First-principles data

At the r2SCAN with HSE06 band edges level, Li on Al's site in Li3AlN2 (Ia-3) shows a unpaired electrons (charge +2) of 0.00, a unpaired electrons (charge 0) of 2, a unpaired electrons (charge -1) of 1 and a unpaired electrons (charge -2) of 0.00. According to r2SCAN, the (10-11) face of rhombohedral Ca3Y3ScS8 (R-3m) (top layer half a layer of S, then Ca2YSc, 4 S and CaY2 and, on the other side, top layer half a layer of S, then CaY2, 4 S and Ca2YSc) has a mean surface energy of 1.06 J/m² and a mean tensile surface stress averaged over directions of 0.6 N/m.